Simulation summary

TiPd2 (space group Immm)
functional: r²SCAN
unscreened Drude plasma energy: 4.38 eV
minimum Drude plasma frequency over polarization directions: 3.73 eV
first (lowest) plasmon energy: 10.12 eV
solar absorptance of an opaque sample: 47 %
T<sub>vis</sub> of a 10 nm film: 19 %
spectral width of the indefinite-permittivity range: 0.00 eV

Sc<sub>2</sub>HfNi<sub>4</sub>Ge<sub>4</sub> (space group Immm, orthorhombic)
functional: r²SCAN
unscreened Drude plasma energy: 2.77 eV
minimum Drude plasma frequency over polarization directions: 2.30 eV
first (lowest) plasmon energy: 17.40 eV
solar absorptance of an opaque sample: 48 %
T<sub>vis</sub> of a 10 nm film: 23 %
spectral width of the indefinite-permittivity range: 0.00 eV

Ca<sub>2</sub>NiGe (space group R3m, rhombohedral)
functional: r2SCAN+rVV10
unscreened Drude plasma energy: 3.67 eV
minimum Drude plasma frequency over polarization directions: 2.46 eV
first (lowest) plasmon energy: 7.06 eV
quasi-static Q<sub>LSPR</sub> (−ε<sub>1</sub>/ε<sub>2</sub>) at 633 nm: 0.53
solar absorptance of an opaque sample: 41 %
T<sub>vis</sub> of a 10 nm film: 55 %

Sc<sub>4</sub>RuPt<sub>3</sub> (space group P4/mmm, tetragonal)
functional: r²SCAN
unscreened Drude plasma energy: 5.92 eV
minimum Drude plasma frequency over polarization directions: 5.67 eV
first (lowest) plasmon energy: 11.47 eV
quasi-static Q<sub>LSPR</sub> (−ε<sub>1</sub>/ε<sub>2</sub>) at 633 nm: 0.75
solar absorptance of an opaque sample: 38 %
T<sub>vis</sub> of a 10 nm film: 46 %

Sc<sub>3</sub>Ti<sub>2</sub>TaN<sub>6</sub> (space group C2/m, monoclinic)
functional: r²SCAN
unscreened Drude plasma energy: 5.72 eV
minimum Drude plasma frequency over polarization directions: 5.31 eV
first (lowest) plasmon energy: 13.96 eV
quasi-static Q<sub>LSPR</sub> (−ε<sub>1</sub>/ε<sub>2</sub>) at 633 nm: 1.6
solar absorptance of an opaque sample: 35 %
T<sub>vis</sub> of a 10 nm film: 70 %

SrMgCuSn2 (space group I-4m2)
functional: r²SCAN
unscreened Drude plasma energy: 4.18 eV
minimum Drude plasma frequency over polarization directions: 3.40 eV
first (lowest) plasmon energy: 12.42 eV
solar absorptance of an opaque sample: 50 %
T<sub>vis</sub> of a 10 nm film: 26 %
spectral width of the indefinite-permittivity range: 0.00 eV

La3Ni4 (space group Cmcm)
functional: r²SCAN
unscreened Drude plasma energy: 2.41 eV
minimum Drude plasma frequency over polarization directions: 2.07 eV
first (lowest) plasmon energy: 12.27 eV
solar absorptance of an opaque sample: 42 %
T<sub>vis</sub> of a 10 nm film: 19 %
spectral width of the indefinite-permittivity range: 0.00 eV

La<sub>3</sub>MgPd<sub>8</sub> (space group R3m, rhombohedral)
functional: r²SCAN
unscreened Drude plasma energy: 2.59 eV
minimum Drude plasma frequency over polarization directions: 2.23 eV
first (lowest) plasmon energy: 9.63 eV
quasi-static Q<sub>LSPR</sub> (−ε<sub>1</sub>/ε<sub>2</sub>) at 633 nm: 0.12
solar absorptance of an opaque sample: 43 %
T<sub>vis</sub> of a 10 nm film: 26 %

La<sub>3</sub>SnTe<sub>2</sub> (space group Immm, orthorhombic)
functional: r2SCAN+rVV10
unscreened Drude plasma energy: 3.23 eV
minimum Drude plasma frequency over polarization directions: 3.09 eV
first (lowest) plasmon energy: 0.86 eV
above-plasmon transparency window width: 0.00 eV
solar absorptance of an opaque sample: 63 %
T<sub>vis</sub> of a 10 nm film: 42 %

V<sub>2</sub>Ni<sub>9</sub>Sn (space group P4/mmm, tetragonal)
functional: r²SCAN
unscreened Drude plasma energy: 2.38 eV
minimum Drude plasma frequency over polarization directions: 1.65 eV
first (lowest) plasmon energy: 14.28 eV
quasi-static Q<sub>LSPR</sub> (−ε<sub>1</sub>/ε<sub>2</sub>) at 633 nm: 0.30
solar absorptance of an opaque sample: 33 %
T<sub>vis</sub> of a 10 nm film: 13 %

La<sub>2</sub>IrPtZn<sub>4</sub> (space group Amm2, orthorhombic)
functional: r²SCAN
unscreened Drude plasma energy: 3.90 eV
minimum Drude plasma frequency over polarization directions: 3.06 eV
first (lowest) plasmon energy: 12.93 eV
solar absorptance of an opaque sample: 44 %
T<sub>vis</sub> of a 10 nm film: 24 %
spectral width of the indefinite-permittivity range: 0.00 eV

CsYAuTe<sub>3</sub> (space group Cmcm, orthorhombic)
functional: r2SCAN+rVV10
unscreened Drude plasma energy: 2.02 eV
minimum Drude plasma frequency over polarization directions: 0.29 eV
first (lowest) plasmon energy: 1.50 eV
above-plasmon transparency window width: 0.00 eV
solar absorptance of an opaque sample: 71 %
T<sub>vis</sub> of a 10 nm film: 80 %